DFT results

When ordered MnGa<sub>0.5</sub>Al<sub>0.5</sub>(110) surface in No. 47 (8.7 Å slab) is calculated with DFT-PBE, the work function is 4.56 eV. When alpha-quartz BeF<sub>2</sub>(0001) surface (5.3 Å slab) is calculated with PBE+D3, the IP is 9.60 eV. When ordered NaAl<sub>0.5</sub>Ga<sub>0.5</sub>Si<sub>2</sub>O<sub>6</sub> in No. 5 is calculated with r2SCAN+rVV10, the electron effective mass m* is 0.44 mₑ. When the (110) surface of NaI in Fm-3m (11.3 Å film) is calculated with DFT-PBE, the calculated direct gap E<sub>g</sub>,dir is 3.186 eV. As measured, bulk NaI (Fm-3m) has a band gap of 5.9 eV (300 K, Tl-activated scintillator). We ran r2SCAN+SOC on a (101) surface slab of MoCo (slab thickness ca. 8 Å, Miller indices {111} referred to the underlying cubic lattice) and found that its near-Fermi-level density of states (DOS, window half-width ≈ 0.2 eV) is 1.156 states/eV per atom. When Pb<sub>In</sub> (site 2 of 3) in ordered In<sub>0.75</sub>Ga<sub>0.25</sub>P<sub>0.5</sub>As<sub>0.5</sub> in No. 1 (on 1 of 12 sublattice sites) is calculated with RPBE (remark: doubtful: it includes the strain energy of another functional's geometry), the substitution energy E<sub>sub</sub> is 1.15 eV. When BrClN$_{2}$Ti$_{2}$ in Pmm2 is calculated with MACE-MPA-0+D3(BJ) (machine-learned potential), the formation energy from the elements is -1.64 eV atom⁻¹. We ran DFT (LDA) on TiHfCN in No. 160 and found that its near-Fermi-level density of states (DOS, window half-width ≈ 0.4 eV) is 0.291 states/eV per atom.